[PBEsol] TiNi4Al5 (P4/mmm), +1% biaxial strain in the (001) plane: reflectance at 589 nm = 49.12 %, refractive index at 589 nm = 2.395, extinction coefficient at 589 nm = 2.702, refractive index at 193 nm = 1.615, extinction coefficient at 193 nm = 2.320
[r2SCAN] Zr4WN4 (I4/m): reflectance at 589 nm = 53.23 %, refractive index at 589 nm = 2.972, extinction coefficient at 589 nm = 3.105, refractive index at 193 nm = 2.221, extinction coefficient at 193 nm = 1.619
[PBEsol] HfZr2PtAu2Al3 (Amm2): reflectance at 589 nm = 51.31 %, refractive index at 589 nm = 3.357, extinction coefficient at 589 nm = 2.932, refractive index at 193 nm = 1.756, extinction coefficient at 193 nm = 2.232
[PBEsol] CaMgGe (P-62m), +0.8% uniaxial strain along [0001]: reflectance at 589 nm = 60.53 %, refractive index at 589 nm = 4.206, extinction coefficient at 589 nm = 3.941, refractive index at 193 nm = 0.794, extinction coefficient at 193 nm = 1.798
[r2SCAN] trigonal Fe2Rh3Ge (P-3m1) (remark: doubtful: two programs disagree under PBEsol): reflectance at 589 nm = 54.29 %, refractive index at 589 nm = 3.772, extinction coefficient at 589 nm = 3.200, extinction coefficient at 193 nm = 1.891
[PBEsol] rhombohedral MgLaPd2 (R-3m): reflectance at 589 nm = 48.60 %, refractive index at 589 nm = 2.188, extinction coefficient at 589 nm = 2.620, refractive index at 193 nm = 1.041, extinction coefficient at 193 nm = 1.821
[r2SCAN] monoclinic Hg2Ge2TeSe (P21/m): reflectance at 589 nm = 65.30 %, refractive index at 589 nm = 3.582, extinction coefficient at 589 nm = 4.505, refractive index at 193 nm = 0.771, extinction coefficient at 193 nm = 1.785
[HSE06] tetragonal Ca3Ga2O6 (I4/mmm), uniaxial strain ∥ [100]: -2%: reflectance at 589 nm = 9.293 %, refractive index at 589 nm = 1.877, extinction coefficient at 589 nm = 0.000, refractive index at 193 nm = 2.181, extinction coefficient at 193 nm = 0.231
[r2SCAN] hexagonal HgTe (P63/mmc), pressurized to 4 GPa (remark: doubtful: two programs disagree under PBEsol): reflectance at 589 nm = 32.58 %, extinction coefficient at 589 nm = 0.986
[r2SCAN] monoclinic La4NiPt3Sn2 (Cm), (010) biaxial strain, ε = -1%: reflectance at 589 nm = 49.49 %, refractive index at 589 nm = 2.879, extinction coefficient at 589 nm = 2.784, refractive index at 193 nm = 1.233, extinction coefficient at 193 nm = 2.148
[GW (G0W0@PBEsol)] cubic Tl2RbAsF6 (Fm-3m), cell parameters taken from Cs2RbAsF6: reflectance at 589 nm = 6.288 %, refractive index at 589 nm = 1.669, extinction coefficient at 589 nm = 0.000, refractive index at 193 nm = 2.023, extinction coefficient at 193 nm = 0.056
[r2SCAN] hexagonal Zr3In (P63/mmc): reflectance at 589 nm = 53.26 %, refractive index at 589 nm = 3.206, extinction coefficient at 589 nm = 3.122, refractive index at 193 nm = 1.899, extinction coefficient at 193 nm = 2.204
[HSE06+BSE] orthorhombic Sn3GeO8 (Immm), (001) biaxial strain, ε = -2.4%: reflectance at 589 nm = 10.72 %, refractive index at 589 nm = 1.974
[r2SCAN] LaSbS (P4/nmm): reflectance at 589 nm = 35.19 %, refractive index at 193 nm = 1.982, extinction coefficient at 193 nm = 2.086
[r2SCAN] hexagonal SrO (P63/mmc), (11-20) biaxial strain, ε = -2%: reflectance at 589 nm = 10.84 %, refractive index at 589 nm = 1.982, extinction coefficient at 589 nm = 0.000, refractive index at 193 nm = 1.916, extinction coefficient at 193 nm = 1.137 [measured: unstrained SrO (Fm-3m): refractive index 1.87 (average index)]
[r2SCAN] monoclinic PdPtCu2O4 (P2/m), -3% strain along [001], no Poisson relaxation: reflectance at 589 nm = 68.21 %, refractive index at 589 nm = 1.215, extinction coefficient at 589 nm = 3.222, refractive index at 193 nm = 1.076, extinction coefficient at 193 nm = 1.127
[PBEsol] CdSnZn2O4 (P2/m): reflectance at 589 nm = 30.49 %, refractive index at 589 nm = 3.155, extinction coefficient at 589 nm = 0.945, refractive index at 193 nm = 1.907, extinction coefficient at 193 nm = 1.134
[OFR2] Ca2Cu2PAs (P-6m2): reflectance at 589 nm = 49.14 %, refractive index at 589 nm = 4.597, extinction coefficient at 589 nm = 2.197, refractive index at 193 nm = 1.925, extinction coefficient at 193 nm = 1.897
[PBEsol] tetragonal Ti2NbMn3 (P4/mmm), -2.25% strain along [001], no Poisson relaxation: reflectance at 589 nm = 62.16 %, refractive index at 589 nm = 4.793, extinction coefficient at 589 nm = 4.136, refractive index at 193 nm = 0.748, extinction coefficient at 193 nm = 2.721
[mBEEF] tetragonal Cr3RuAl4 (P4/mmm): reflectance at 589 nm = 46.58 %, refractive index at 589 nm = 3.521, extinction coefficient at 589 nm = 2.434, refractive index at 193 nm = 2.360, extinction coefficient at 193 nm = 1.942
[DD-RSH-CAM] orthorhombic Ag2AsOF5 (Imm2), (001) biaxial strain, ε = -1%: reflectance at 589 nm = 2.948 %, refractive index at 589 nm = 1.415, extinction coefficient at 589 nm = 0.000, refractive index at 193 nm = 1.518, extinction coefficient at 193 nm = 0.003
[r2SCAN] RuNiAg5Al (Pmm2): reflectance at 589 nm = 60.45 %, refractive index at 589 nm = 2.686, extinction coefficient at 589 nm = 3.685, refractive index at 193 nm = 1.302, extinction coefficient at 193 nm = 1.622
[r2SCAN] trigonal PtTl2F6 (P-3m1), uniaxial strain ∥ [1-100]: +1.5%: reflectance at 589 nm = 12.33 %, refractive index at 589 nm = 2.082, extinction coefficient at 589 nm = 0.000, refractive index at 193 nm = 2.355, extinction coefficient at 193 nm = 0.906
[LAK] La2CoNiCu2Si4 (P4mm): reflectance at 589 nm = 47.00 %, refractive index at 589 nm = 2.446, extinction coefficient at 589 nm = 2.566, refractive index at 193 nm = 1.797, extinction coefficient at 193 nm = 2.114